DFT results

Calculations on the CuAuSn (100) surface [I4/mmm, No. 139] (8.2 Å film) with HSE06 (remark: doubtful: it includes the strain energy of another functional's geometry) yield a specific surface energy of 0.82 J/m^2.
With PBEsol, we obtain for the (100) surface of Rb2MgHF3 [Immm] (8.1 Å film) a specific surface energy of 0.35 J/m^2.
Calculations on the (10-11) surface of InCrO3 [R-3] (8.6 Å film) with mBEEF (remark: doubtful: it includes the strain energy of another functional's geometry) yield a specific surface energy of 1.68 J/m^2.
With PET-MAD-S 1.6 (machine-learned potential), we obtain for the Hf<sub>3</sub>Zn<sub>2</sub> (110) surface [P4/mmm, No. 123] (6.8 Å film) a specific surface energy of 1.98 J/m^2.
With HSE12+SOC, we obtain for the MgYAuAg (110) surface [F-43m, No. 216] (7.3 Å film) (remark: doubtful: it includes the strain energy of another functional's geometry) a specific surface energy of 0.98 J/m^2.
With r²SCAN, we obtain for the Sr<sub>2</sub>HgAsSb (100) surface [Cmc2<sub>1</sub>, No. 36] (4.6 Å film) a specific surface energy of 0.67 J/m^2.
Calculations on the RhCo<sub>2</sub> (100) surface [P4/nmm, No. 129] (10.3 Å film) with optPBE-vdW (remark: doubtful: it includes the strain energy of another functional's geometry) yield a specific surface energy of 2.38 J/m^2.
Calculations on the (110) surface of La5CS4 [I4/m] (19.3 Å film) with PBEsol yield a specific surface energy of 0.85 J/m^2.
Calculations on the ordered InP<sub>0.4</sub>As<sub>0.6</sub> (100) surface [C2, No. 5] (19.0 Å film) with r²SCAN+SOC (remark: doubtful: it includes the strain energy of another functional's geometry) yield a specific surface energy of 0.93 J/m^2.
With BEEF-vdW, we obtain for the (100) surface of Ir2NiO6 [P42/mnm] (6.6 Å film) (remark: doubtful: it includes the strain energy of another functional's geometry) a specific surface energy of 1.53 J/m^2.
Calculations on the TiNb<sub>2</sub> (101) surface [I4/mmm, No. 139] (12.4 Å film) with r²SCAN yield a specific surface energy of 2.06 J/m^2.
With HSE06, we obtain for the Ba<sub>2</sub>Sr<sub>8</sub>Mg (110) surface [C2/m, No. 12] (6.1 Å film) (remark: doubtful: it includes the strain energy of another functional's geometry) a specific surface energy of 0.38 J/m^2.
With PBEsol, we obtain for the NbW<sub>3</sub>Mo<sub>2</sub> (110) surface [Imma, No. 74] (4.0 Å film) a specific surface energy of 3.42 J/m^2.
With LDA, we obtain for the Zr<sub>3</sub>N<sub>2</sub> (11-20) surface [R3m, No. 160] (9.6 Å film) (remark: doubtful: it includes the strain energy of another functional's geometry) a specific surface energy of 2.45 J/m^2.
Calculations on the Mo<sub>3</sub>Co<sub>3</sub>Al<sub>2</sub> (10-10) surface [R32, No. 155] (4.0 Å film) with r²SCAN+rVV10 (remark: doubtful: it includes the strain energy of another functional's geometry) yield a specific surface energy of 2.58 J/m^2.
With LDA, we obtain for the (110) surface of Zr2Ni2In [Cmmm] (15.0 Å film) (remark: doubtful: it includes the strain energy of another functional's geometry) a specific surface energy of 2.15 J/m^2.
Calculations on the corundum-type vanadium trioxide (11-20) surface [R-3c, No. 167] (9.5 Å film) with PET-OMat-S (machine-learned potential) yield a specific surface energy of 1.41 J/m^2.
Calculations on the RuRh<sub>4</sub> (001) surface [I4/m, No. 87] (3.8 Å film) with SevenNet-0 (machine-learned potential) yield a specific surface energy of 1.73 J/m^2.
Calculations on the Ti<sub>4</sub>NbGe<sub>3</sub> (101) surface [I4/mcm, No. 140] (4.5 Å film) with r²SCAN yield a specific surface energy of 1.84 J/m^2.
With r²SCAN, we obtain for the (010) surface of CoCu7 [P21/m] (5.0 Å film) (remark: doubtful: the cell isn't fully relaxed) a specific surface energy of 1.86 J/m^2.
With LDA, we obtain for the fluorite-type iron disilicide (110) surface (9.4 Å film) a specific surface energy of 1.97 J/m^2.
With MACE-MPA-0 (machine-learned potential), we obtain for the SrLa<sub>2</sub>SnO<sub>6</sub> (001) surface [P2<sub>1</sub>/c, No. 14] (9.0 Å film) a specific surface energy of 0.79 J/m^2.
Calculations on the Ti<sub>6</sub>CoCu<sub>5</sub> (010) surface [Cmm2, No. 35] (6.5 Å film) with MACE-MPA-0 (machine-learned potential) yield a specific surface energy of 1.61 J/m^2.
Calculations on the (100) surface of RhPd3 [I4/mmm] (7.7 Å film) with PBEsol yield a specific surface energy of 2.08 J/m^2.